{"compound": "TlHf3S6", "space_group": "P-3m1", "method": "r²SCAN", "electrical resistivity at 300 K [μΩ-cm]": 155.7}
{"compound": "Au1 Cs1 P1", "space_group": "Cmce, orthorhombic", "method": "HSE06", "computed minimum direct band gap [eV]": 1.97, "computed band gap in the presence of spin-orbit coupling [eV]": 1.37}
{"compound": "KCaVO4", "space_group": "P21/c", "method": "HSE06", "computed minimum direct band gap [eV]": 5.64, "volumetric mass density [g/cc]": 2.13, "signed distance to the hull of all other phases (positive above) [meV/atom]": 32}
{"compound": "Cd1 S2 Zn1", "space_group": "P4̄m2, tetragonal", "method": "r²SCAN", "cell volume per atom [Å3/atom]": 22.3}
{"compound": "H2 Mg1 N7 Ni2 O1 Sc7", "space_group": "Pmmm, orthorhombic", "method": "r²SCAN, with independent particles", "extinction coefficient κ of the film at a wavelength of 193 nm": 1.54, "refractive index n of the film at 193 nm": 2.23}
{"compound": "Co3AlO6", "space_group": "R3", "system": "temperature: 300, mass of: Co, mass: 27.0", "method": "Boltzmann equation in the hybrid HSE06, with Co's mass set to 27", "wave-like tunneling fraction of κL at room temperature from the HSE06 Boltzmann transport equation with one element's atomic mass altered [%]": 0.23, "four-phonon scattering fraction for heat-carrying phonons at room temperature (BTE, HSE06, one element's mass changed) [%]": 1.7, "median mean free path for heat conduction at room temperature from the phonon Boltzmann equation with HSE06 and a modified mass for one element [nm]": 104.8, "a-axis lattice thermal conductivity at room temperature (BTE, HSE06, atomic mass of one element modified) [W/(m·K)]": 74.07, "HSE06 phonon thermal conductivity in the b direction at room temperature from Boltzmann transport theory with one element's mass artificially altered [W/(m·K)]": 74.07, "lattice thermal conductivity along the c axis at room temperature (BTE, HSE06) with the atomic mass of one element altered [W/(m·K)]": 85.59}
{"compound": "Ba11 F1 H24 K1 O3 Os1 Ru3", "space_group": "Pm, monoclinic", "method": "r²SCAN", "K0 [GPa]": 51}
{"compound": "Al1 Fe1 K2 Mn4 O12", "space_group": "C2/m, monoclinic", "method": "r²SCAN+U", "remark": "the magnetic order is undecided", "maximum local magnetic moment [Bohr magnetons]": 3.95, "Js [T]": 0.30, "FM stabilisation energy against the most favourable competing order [meV per magnetic atom]": -25}